First-principles data

Crystal & Space group & System & Method & Result & experiment \\
\hline
BaBe₂N₂ & I4/mcm & - & r2SCAN & volume 13.4 Å³ per atom & - \\
Ba3CoS5 & I4/mcm & - & r2SCAN & volume 26.9 Å³ per atom & - \\
Y₂Ni₂Pb & P4/mbm & - & r2SCAN & bulk modulus 85 GPa & - \\
Na₂ZnSiSe₄ & C2 & - & r2SCAN & calculated band gap 2.82 eV & - \\
Ba9FeO10 & P-3m1 & - & r2SCAN+U & density 5.64 g/cm³; energy above competing phases 65 meV/atom & - \\
InCrF₆ & R3̄ & - & r2SCAN+U & volume 13.1 Å³ per atom & - \\
CsCuCl₂ & P3₂21 & - & r2SCAN+rVV10 & volume 29.8 Å³ per atom & - \\
RuOs₄Ir₄ & I4/mmm & - & PBE & shear modulus 246 GPa; Young's modulus 602 GPa & - \\
Ti₈InPb & P4/m & - & r2SCAN & shear modulus 55 GPa; Young's modulus 142 GPa & - \\
LaAlF₆ & Fm3̄m & - & HSE06 & calculated least direct gap 9.27 eV & - \\
BaAlBO₄ & P2₁/c & - & G₀W₀@r2SCAN (with r2SCAN's spin-orbit coupling added) & calculated least direct gap by G0W0 with spin-orbit coupling 7.52 eV; calculated excess of the least direct gap over the band gap by G0W0 with spin-orbit coupling 0.06 eV & - \\
Zn2BeMoN4 & I-4 & - & r2SCAN+rVV10 & volume 10.8 Å³ per atom & - \\
MnO & P4₂/mnm & transition: Néel & r2SCAN+U fit to orders & Curie-Weiss temperature by the fit to orders -780 K & MnO (fcc, Fm-3m): Curie-Weiss temperature = -610 K \\
BeCrF3 & Pm-3m & - & r2SCAN & density 4.21 g/cm³; cohesive energy 4.27 eV/atom; states at Fermi level 0.076 per eV per atom & - \\
GdPdSb & P6₃mc & - & r2SCAN & net magnetic moment 0.00 μB per atom & - \\
Au₈In₄Al₇ & Pm & - & r2SCAN & formation energy -0.33 eV per atom & - \\
RhPdAl2 & P4/mmm & - & r2SCAN & net magnetic moment 0.00 μB per atom & - \\
NaBa₂BiH₂ & Pnma & - & r2SCAN & energy above competing phases 106 meV/atom & - \\
Ba₃ZnS₄ & P2₁/m & - & r2SCAN & formation energy -2.04 eV per atom & - \\
Ba₂TaMoO₆ & P4/mmm & - & HSE06 & net magnetic moment 0.00 μB per atom & - \\
NaCuMnS₂ & P2/m & - & r2SCAN & formation energy -0.91 eV per atom & - \\
Mn₆PdAu₂ & I4/mmm & - & r2SCAN & volume 15.3 Å³ per atom & - \\
Cs2PtBi2 & Cmcm & no spin & r2SCAN+rVV10 & volume 39.7 Å³ per atom & - \\
MnSbO2Cl & P21/c & - & r2SCAN & largest atomic moment 4.04 μB; magnetisation 0.00 T; lead of parallel spins over the best other order -19 meV per magnetic atom & - \\
Ca4P2O & I4/mmm & - & HSE06 & calculated band gap 2.01 eV & - \\
V3BC2 & Cmcm & - & PBE & shear modulus 190 GPa; Young's modulus 465 GPa & - \\
Ca₂CoO₄ & I4/mmm & double counting: following, kelvin: 600 & PBEsol+DMFT at 600 K, paramagnetic & paramagnet's gap by DMFT 0.0 eV; mass enhancement by DMFT 3.0; electronic heat capacity coefficient γ by DMFT, per formula unit 44.8 mJ/(mol K²); paramagnet's largest lasting local moment along one axis by DMFT 1.0 μB; largest instantaneous local moment along one axis by DMFT 1.59 μB & - \\
SrSeO₃ & P2₁/m & - & DD-r2SCANH with spin-orbit coupling & excess of the least direct gap over the band gap by DD-r2SCANH 0.00 eV & - \\
RbPF₆ & R3̄ & - & r2SCAN & formation energy -3.03 eV per atom & - \\
NpMnB4 & Cmmm & - & r2SCAN & formation energy -0.57 eV per atom & - \\
CaLaReC2 & Pnma & - & r2SCAN & formation energy -0.28 eV per atom & - \\
BaFe₄O₇ & P3̄1c & - & r2SCAN linear response, mean field & mean-field Néel temperature by linear response 1348 K & - \\